DFT results

Within rev-vdW-DF2, CHOH(ad) on a Ru(10-15) slab preloaded with 1.8 C5H4Et groups per nm² (supercell area of 1.69 nm²) (remark: this method missed its lab check on clean surfaces; the clean surface's cell may differ in width) is found to have a shift in adsorption energy vs. the clean surface (positive if weaker) of -0.05 eV.

CH2 adsorbed on Mo(110) with a precoverage of 2.9 (CH3)3CN nm⁻² (supercell area of 1.75 nm²) was studied in optB88-vdW//rev-vdW-DF2 (remark: the same calculation in rev-vdW-DF2 missed its lab check on clean surfaces; the clean surface's cell may differ in width), where its shift in adsorption energy vs. the clean surface (positive if weaker) equals 0.10 eV.

SiH2Cl2 adsorbed on the Si-terminated (111) face of C54-type TiSi2 after preadsorption of 5.9 I atoms per nm² (supercell area of 1.36 nm²) was studied in optB88-vdW//rev-vdW-DF2 (remark: the same calculation in rev-vdW-DF2 missed its lab check on clean surfaces; the surface itself rearranges; the layer rearranges into a lower form than its reference; an adsorbed state may be short-lived; it binds differently on the clean surface), where its shift in adsorption energy vs. the clean surface (positive if weaker) equals -0.10 eV.

SiH3SiH2 adsorbed on Ru/Si-terminated CsCl-type RuSi(110) precovered with 14.4 Si per nm² (0.97 nm² cell) was studied in RPBE//rev-vdW-DF2 (remark: the same calculation in rev-vdW-DF2 missed its lab check on clean surfaces; the surface itself rearranges; a bond is so stretched that an adsorbate may be little more than its pieces; an adsorbed state may be short-lived; the clean surface was searched harder than the layer), where its shift in adsorption energy vs. the clean surface (positive if weaker) equals 1.49 eV.

Within RPBE//rev-vdW-DF2, SiH3N(CH3)2 adsorbed on Si-terminated MnP-type RhSi(011) (axes b < a < c) precovered with 3.8 N(CH3)2 per nm² (supercell area of 1.58 nm²) (remark: the same calculation in rev-vdW-DF2 missed its lab check on clean surfaces; an adsorbed state may be short-lived; it may split as it lands; it binds differently on the clean surface) is found to have a shift in adsorption energy vs. the clean surface (positive if weaker) of 1.22 eV.

Rh(hfac)(CO)2 adsorbed on Rh(211) precovered with 11.2 B per nm² (1.78 nm² cell, hfac: hexafluoroacetylacetonate) was studied in RPBE//rev-vdW-DF2 (remark: the same calculation in rev-vdW-DF2 missed its lab check on clean surfaces; it binds differently on the clean surface), where its shift in adsorption energy vs. the clean surface (positive if weaker) equals 0.81 eV.

Within optB88-vdW//rev-vdW-DF2, Al(CH3CH(CH2)CH3)3 adsorbed on Al/Ni-terminated NiAl(110) precovered with 6.1 Cl per nm² (supercell area of 1.64 nm²) (remark: the same calculation in rev-vdW-DF2 missed its lab check on clean surfaces; the layer rearranges into a higher form than its reference, and a lower one may exist; an adsorbed state may be short-lived; it may split as it lands; the search may have missed a lower arrangement of the layer; it binds differently on the clean surface) is found to have a shift in adsorption energy vs. the clean surface (positive if weaker) of 0.05 eV.

Within rev-vdW-DF2, Ru(Me-amd)2(CO)2 adsorbed on Al-terminated RuAl(100) precovered with 22.3 Ru per nm² (1.61 nm² cell, Me-amd: N,N'-dimethylacetamidinate) (remark: this method missed its lab check on clean surfaces; an adsorbed state may be short-lived; the search may have missed a lower arrangement of the layer; it binds differently on the clean surface) is found to have a shift in adsorption energy vs. the clean surface (positive if weaker) of -4.52 eV.

Ni(iPr-amd)2 adsorbed on Ni/Si-terminated NiSi(111) precovered with 7.8 Ni per nm² (1.54 nm² cell, iPr-amd: N,N'-diisopropylacetamidinate) was studied in r2SCAN+rVV10//rev-vdW-DF2 (remark: the same calculation in rev-vdW-DF2 missed its lab check on clean surfaces; the surface itself rearranges; close to its periodic image, so may depend on the cell's size; it binds differently on the clean surface), where its shift in adsorption energy vs. the clean surface (positive if weaker) equals -0.67 eV.

the CoCl/CoSi(100) adsorption system (Co/Si-terminated, precovered with 13.7 Si atoms nm⁻²) (supercell area of 1.17 nm²) was studied in r2SCAN+rVV10//rev-vdW-DF2 (remark: the same calculation in rev-vdW-DF2 missed its lab check on clean surfaces; the surface itself rearranges; the layer rearranges into a higher form than its reference, and a lower one may exist; the energy of spin polarization is rev-vdW-DF2's; the slab's lower magnetic state isn't used), where its shift in adsorption energy vs. the clean surface (positive if weaker) equals -0.89 eV.

NH2 adsorbed on Ir(211) precovered with 1.6 (EtCp) per nm² (1.82 nm² cell) was studied in r2SCAN+rVV10//rev-vdW-DF2 (remark: the same calculation in rev-vdW-DF2 missed its lab check on clean surfaces; the clean surface's cell may differ in width), where its shift in adsorption energy vs. the clean surface (positive if weaker) equals 0.20 eV.

HI on Al/Sc-terminated Al3Sc(111) with 6.0 preadsorbed I atoms/nm² (supercell area of 1.16 nm²) was studied in RPBE//rev-vdW-DF2 (remark: the same calculation in rev-vdW-DF2 missed its lab check on clean surfaces; it binds differently on the clean surface), where its shift in adsorption energy vs. the clean surface (positive if weaker) equals 0.14 eV.